Calculated properties

NiAuCuIn (P42/mmc) by r2SCAN-L -> electronic DOS in a window of about ±0.4 eV centered on the Fermi energy 0.423 states/eV per atom
Cu₄Fe₃ (R3, #146) by PBEsol -> electronic DOS in a window of about ±0.2 eV centered on the Fermi energy 0.743 states/eV per atom, spin polarisation in the vicinity of the Fermi level -46.78 %, largest local spin magnetic moment μ_spin 2.302 μ_B
SnSi₇ (P4̄m2, #115), lattice fixed to that of GeSi₇ by TPSS -> calculated band gap Eg 0.17 eV
ZrRuSi (P-62m), +4.5% uniaxial strain along [11-20], other dimensions held by r²SCAN -> mean nearest-neighbour distance 2.599 Å, minimum distance from Zr to its nearest neighbors 2.753 Å, longest Zr–X distance (X = first-shell neighbor) 3.112 Å